Simulation summary

OH-terminated α-cristobalite SiO₂(101) with 4.9 single Si-OH groups per nm², band of the Si-O stretch of OH bonded to Si (mixed with the motion of the slab's own bonds; one mode per cell) at the reacting site before the step O-HfCl3* + H2 → O-HfHCl2* + HCl (earlier: HfCl4 binds at O-H and loses Cl as HCl), 1.6 nm² surface cell by DFT-PBEsol (remark: not checked against measurements) -> infrared intensity (per cell, field normal to the surface) 17 km/mol